Calculated properties

HfTiN2S (I4mm) (-0.5% equibiaxial strain in (001)) was studied in DFT-LDA (remark: without LO-TO splitting), where its highest optical phonon frequency at Γ equals 694 cm⁻¹.
Within rVV10, Al3P2As (Imm2) is found to have a theoretical band gap Eg of 1.49 eV.
Hf2Zr3TiN6 (P-62m) was studied in TM, where its theoretical band gap Eg equals 0.00 eV.
Within PET-OMat-S (machine-learned potential), Al3PAsSb (P3m1) (+1.6% equibiaxial strain in (11-20)) is found to have an orientation-averaged phonon thermal conductivity at 300 K of 24.29 W/(m K), an in-plane (⊥ c) lattice thermal conductivity at 300 K of 28.23 W/(m K), a κL along the c axis at 300 K of 16.39 W/(m K) and a Tr(κL)/3 at 300 K with zero isotopic mass variance of 24.60 W/(m K).
SrPt2GaAl (I-4m2) was studied in MS0, where its theoretical band gap Eg equals 0.00 eV.
Ba2SeH2 (I4/mmm) was studied in DFT (PBEsol), where its static dielectric constant equals 13.2.
ZnIr2Se4 (Fd-3m) was studied in DFT (r2SCAN), where its cell volume per atom equals 20.7 Å^3/atom.
scheelite-type SrMoO4 (I41/a) (+4.5% biaxial strain in the (100) plane) was studied in DFT (PBEsol), where its static dielectric constant equals 11.0. Experimentally, unstrained SrMoO4 (I41/a) has a static permittivity of 9.49 (ceramic, microwave frequency).
Within r2SCAN+SOC, TiIr2In (I4/mmm) is found to have a density of states within about 0.2 eV of the Fermi energy of 0.283 states/eV per atom and an average Fermi velocity of 6.932 10⁵ m/s.
Pb2HfNbO6 (R3m) was studied in SevenNet-l3i5 (machine-learned potential), where its polycrystalline shear modulus in the Voigt-Reuss-Hill approximation equals 51.31 GPa, its Hill-averaged Young's modulus equals 136.1 GPa, its second-order elastic constant C11 equals 201.3 GPa, its second-order elastic constant C12 equals 92.59 GPa, its second-order elastic constant C13 equals 103.7 GPa and its second-order elastic constant C33 equals 175.5 GPa.
Hg2Zn3S2Te3 (Imm2) (+1% uniaxial deformation along [100]) was studied in PET-MAD-S 1.6 (machine-learned potential) (remark: without LO-TO splitting), where its highest optical phonon frequency at Γ equals 270 cm⁻¹.
Ga2LuAlS6 (R3) was studied in r2SCAN+SOC, where its orientationally averaged effective hole mass (harmonic average) equals 1.016 m0.
Within r2SCAN+D3(BJ), Mg2In2Se3Te2 (P-3m1) is found to have a cell volume per atom of 28.2 Å^3/atom.
TiPt6Pd (P4/mmm) was studied in DFT (r2SCAN), where its length of lattice vector a equals 5.557 Å, its lattice parameter c equals 3.909 Å, its calculated density equals 18.23 g/cm3, its average nearest-neighbor distance equals 2.748 Å, its shortest Ti nearest-neighbour distance equals 2.747 Å and its maximum first-shell bond length around titanium equals 2.779 Å.
LaNiGa5 (P4/mmm) was studied in PBEsol+DMFT, where its largest lasting magnetic moment of any d shell in the paramagnetic regime equals 0.038 Bohr magnetons, its maximum equal-time d-shell moment equals 0.999 Bohr magnetons and its mass enhancement m*/m equals 1.050.
Within HSE06+D3(BJ), BiSAt (P21/m) (+4.5% strain along the [100] axis, no transverse cell relaxation) (remark: without LO-TO splitting) is found to have a highest optical phonon frequency at Γ of 258 cm⁻¹.
Within r2SCAN+SOC, Cd2Hg4STe5 (P3m1) (+1% uniaxial deformation along [1-100]) is found to have a ΔE vs. the undeformed cell of 0.389 meV atom⁻¹ and a uniaxial stress (tension positive) of 0.374 GPa.
Within r2SCAN+SOC, NiPSe3 (nickel phosphorus triselenide) (C2/m) (remark: not the ground state) is found to have a maximum local spin moment of 1.334 Bohr magnetons and a largest magnitude of the atomic orbital moment μL of 0.068 Bohr magnetons.
MgSn2GeO4 (I4mm) was studied in hybrid DFT (HSE06), where its theoretical band gap Eg equals 2.07 eV.
CsRbCaThSe4 (P2/m) was studied in Hartree-Fock, where its theoretical band gap Eg equals 8.34 eV.
Within hybrid DFT (HSE06), Ga2Al2BAs5 (R3m) (+0.5% equibiaxial strain in (10-10)) is found to have a theoretical minimum vertical band gap of 0.796 eV, a ΔE vs. the undeformed cell of 0.576 meV atom⁻¹ and a mean in-plane stress σ∥ (positive = tensile) of 0.869 GPa.
AgAlSeS (I212121) was studied in DFT (r2SCAN), where its electron effective mass m* equals 0.21 m0.
Within MACE-MPA-0 (machine-learned potential), CoZnSb (F-43m) is found to have a compression modulus of 91 GPa.
ScGaAl2N4 (Cmmm) (+2% biaxial strain in the (100) plane) was studied in PET-OMat-S (machine-learned potential), where its ΔE vs. the undeformed cell equals 11.98 meV atom⁻¹ and its mean in-plane stress σ∥ (positive = tensile) equals 9.811 GPa.